1. HfZnO3 [R32], +1.5% uniaxial strain along [0001]: PBE+U mh* (harmonic average over directions) 1.978 m_0
2. ordered W0.75Mo0.25Se2 [Imm2], -2.25% (010) biaxial strain: GFN1-xTB (tight binding) computed lowest direct bandgap 1.292 eV
3. SrPbTi2O6 [Pmm2], +1.2% uniaxial strain along [010]: DFT-PBE (remark: doubtful) mh* (harmonic average over directions) 1.450 m_0
4. YSc2Al2N5 [R3m]: DFT-PBEsol cell volume per atom 10.6 Å3/atom